First-principles data

We ran HSE06 on r2SCAN geometries on an O atom (neighbours Ga at 1.77 Å (which has 4 O), Ga at 1.78 Å (4 O); 1.89 Å from the defect) at an O vacancy (charge +2; the missing O was bonded to 3 Ga; nearest metals Ga at 2.4 Å, Ga at 2.7 Å, Ga at 2.8 Å, Ga at 3.0 Å and Ga at 3.0 Å) in a-Ga2O3 (remark: such values missed their lab check; a learned potential made the glass) and found that its NQCC C_Q for ¹⁷O is -5.98 MHz and its electric-field-gradient (EFG) asymmetry η is 0.47.
We ran r²SCAN on an O atom (bonded to 3 In and 1 Ga; 3.46 Å from the defect) at an O vacancy holding two H (charge +2; as one H on metal and a hydroxyl; the missing O was bonded to 2 In and 2 Ga; nearest metals Ga at 1.7 Å, In at 2.3 Å, In at 2.4 Å, Ga at 2.6 Å and In at 3.5 Å) in amorphous multicomponent oxide with In, Ga and Zn cations in a mole ratio of 3:2:1 (remark: such values missed their lab check; a learned potential made the glass) and found that its NQCC C_Q for ¹⁷O is 2.82 MHz and its electric-field-gradient (EFG) asymmetry η is 0.68.
When an O atom (bonded to 3 Ga; 3.65 Å from the defect) at an O vacancy holding two H (charge +2; as one H on metal and a hydroxyl; the missing O was bonded to 1 In, 1 Ga and 1 Zn; nearest metals Ga at 2.1 Å, Zn at 2.2 Å, In at 2.7 Å, Ga at 2.8 Å and Zn at 3.1 Å) in amorphous In-Ga-Zn oxide (In:Ga:Zn = 1:4:1) is calculated with HSE06 on r2SCAN geometries (remark: such values missed their lab check; a learned potential made the glass), the NQCC C_Q for ¹⁷O is 4.77 MHz.
When an O atom (bonded to 2 Ga and 1 Zn at 1.85 to 1.95 Å) in amorphous Ga-Zn-O with Ga:Zn = 2:1 (no defects, quench #6) is calculated with r2SCAN with semicore states (remark: such values missed their lab check; a learned potential made the glass), the NQCC C_Q for ¹⁷O is -3.58 MHz.
We ran HSE06 on r2SCAN geometries on an O atom (bonded to 3 In and 1 Ga; 3.96 Å from the defect) at interstitial H (charge -1; as a hydroxyl; nearest metals In at 2.7 Å, Zn at 2.7 Å, Zn at 2.7 Å, Ga at 2.9 Å and Zn at 3.0 Å) in amorphous multicomponent oxide with In, Ga and Zn cations in a mole ratio of 2:1:2 (remark: such values missed their lab check; a learned potential made the glass; metals trap two of the electrons, and in HSE06 such forms are almost never as stable as charge +1; includes a lasting rearrangement of the glass) and found that its NQCC C_Q for ¹⁷O is 3.31 MHz.
When an O atom (bonded to 2 In and 1 Zn; 3.66 Å from the defect) at an O vacancy with one H 3.6 Å away (charge -1; as H on metal; the missing O was bonded to 2 In and 1 Ga; the metals nearest to the vacant site are Zn at 1.5 Å, In at 1.9 Å, Zn at 2.1 Å, Zn at 2.6 Å and Ga at 3.0 Å) in a-InGaZnO4 obtained at a quenching rate of 270 K ps⁻¹ is calculated with HSE06 on r2SCAN geometries (remark: such values missed their lab check; a learned potential made the glass; metals trap two of the electrons, and in HSE06 such forms are almost never as stable as charge +1; includes a lasting rearrangement of the glass), the NQCC C_Q for ¹⁷O is 5.14 MHz.
We ran r²SCAN on an O atom (bonded to 1 In, 1 Ga and 1 Zn; 2.67 Å from the defect) at an O vacancy holding one H (charge -1; as H on metal; the missing O was bonded to 2 Ga and 1 Zn; nearest metals Ga at 1.5 Å, Ga at 1.7 Å, Zn at 2.3 Å, Ga at 3.2 Å and Ga at 3.3 Å) in amorphous multicomponent oxide with In, Ga and Zn cations in a mole ratio of 1:3:2 (remark: such values missed their lab check; a learned potential made the glass; metals trap two of the electrons, and in HSE06 such forms are almost never as stable as charge +1) and found that its NQCC C_Q for ¹⁷O is 6.00 MHz and its electric-field-gradient (EFG) asymmetry η is 0.39.
We ran LAK on r2SCAN geometries on an O atom (bonded to 2 Ga and 1 Zn; 3.45 Å from the defect) at interstitial H (charge +1; as a hydroxyl; nearest metals Zn at 2.5 Å, Ga at 2.5 Å, Zn at 2.6 Å, Zn at 2.9 Å and Zn at 3.1 Å) in amorphous Ga-Zn-O with Ga:Zn = 1:2 (remark: such values missed their lab check; a learned potential made the glass) and found that its NQCC C_Q for ¹⁷O is 4.51 MHz.
When an O atom (bonded to 1 Ga and 3 Zn; to 1 Ga and 2 Zn without the defect; 3.16 Å from the defect) at interstitial H (charge -1; as H on metal; nearest metals Zn at 1.6 Å, Zn at 1.6 Å, Ga at 2.7 Å, Ga at 3.0 Å and Ga at 3.4 Å) in amorphous Ga-Zn-O with Ga:Zn = 1:1 is calculated with r²SCAN (remark: such values missed their lab check; a learned potential made the glass; usually not the lowest form at this charge; includes a lasting rearrangement of the glass), the NQCC C_Q for ¹⁷O is 3.43 MHz and the electric-field-gradient (EFG) asymmetry η is 0.62.
When an O atom (neighbours Ga at 1.89 Å (which has 4 O), Ga at 1.89 Å (4 O), In at 2.27 Å (5 O), In at 2.28 Å (6 O); 2.49 Å from the defect) at an O vacancy (charge +2; the missing O was bonded to 3 In and 1 Ga; nearest metals Ga at 2.3 Å, In at 2.6 Å, In at 2.6 Å, In at 2.6 Å and Zn at 2.7 Å) in amorphous In-Ga-Zn oxide (In:Ga:Zn = 4:1:1) is calculated with LAK on r2SCAN geometries (remark: such values missed their lab check; a learned potential made the glass), the NQCC C_Q for ¹⁷O is 1.98 MHz and the electric-field-gradient (EFG) asymmetry η is 0.79.
When an O atom (bonded to 3 Ga; 3.19 Å from the defect) at interstitial H (charge +1; as a hydroxyl; nearest metals Ga at 2.4 Å, Ga at 2.5 Å, Ga at 2.5 Å, Ga at 2.6 Å and In at 3.2 Å) in amorphous In-Ga oxide (In:Ga = 1:1) is calculated with LAK on r2SCAN geometries (remark: such values missed their lab check; a learned potential made the glass), the NQCC C_Q for ¹⁷O is 4.53 MHz.
We ran r²SCAN on an O atom (bonded to 2 In, 1 Ga and 1 Zn; 2.79 Å from the defect) at interstitial H (charge -1; as H on metal; nearest metals Ga at 1.6 Å, In at 2.6 Å, Ga at 2.7 Å, Zn at 2.7 Å and Ga at 2.8 Å) in amorphous multicomponent oxide with In, Ga and Zn cations in a mole ratio of 2:1:1 (remark: such values missed their lab check; a learned potential made the glass; usually not the lowest form at this charge) and found that its NQCC C_Q for ¹⁷O is -2.06 MHz and its electric-field-gradient (EFG) asymmetry η is 0.87.
When an O atom (bonded to 2 In and 1 Ga at 1.81 to 2.20 Å) in amorphous multicomponent oxide with In, Ga and Zn cations in a mole ratio of 5:1:3 (no defects, quench #5) is calculated with r2SCAN with semicore states (remark: such values missed their lab check; a learned potential made the glass), the NQCC C_Q for ¹⁷O is 5.28 MHz.
When an O atom (bonded to 2 In and 1 Ga; 3.50 Å from the defect) at interstitial H (charge -1; as a hydroxyl; nearest metals In at 2.6 Å, In at 2.6 Å, In at 3.0 Å, In at 3.0 Å and Ga at 3.2 Å) in amorphous In-Ga-O with In:Ga = 3:1 is calculated with r²SCAN (remark: such values missed their lab check; a learned potential made the glass; it may ionize in a larger cell; metals trap two of the electrons, and in HSE06 such forms are almost never as stable as charge +1; includes a lasting rearrangement of the glass), the NQCC C_Q for ¹⁷O is 4.08 MHz and the electric-field-gradient (EFG) asymmetry η is 0.37.
When an O atom (bonded to 4 Zn; 3.98 Å from the defect) at interstitial H (charge -1; as a hydroxyl; nearest metals Zn at 2.4 Å, Zn at 2.5 Å, Zn at 2.5 Å, Zn at 2.8 Å and Zn at 3.1 Å) in amorphous Ga-Zn oxide (Ga:Zn = 1:5) is calculated with HSE06 on r2SCAN geometries (remark: such values missed their lab check; a learned potential made the glass; it may ionize in a larger cell; metals trap two of the electrons, and in HSE06 such forms are almost never as stable as charge +1), the NQCC C_Q for ¹⁷O is 1.55 MHz.
When an O atom (bonded to 2 In and 1 Zn; to 3 In and 1 Zn without the defect; 3.25 Å from the defect) at an O vacancy with one H 2.3 Å away (charge -1; as H on metal; the missing O was bonded to 1 In and 3 Zn; the metals nearest to the vacant site are In at 1.9 Å, Zn at 2.0 Å, Zn at 2.2 Å, Zn at 2.2 Å and In at 3.0 Å) in amorphous In-Zn-O with In:Zn = 1:1 is calculated with LAK on r2SCAN geometries (remark: such values missed their lab check; a learned potential made the glass; it may ionize in a larger cell; metals trap two of the electrons, and in HSE06 such forms are almost never as stable as charge +1), the NQCC C_Q for ¹⁷O is 3.88 MHz.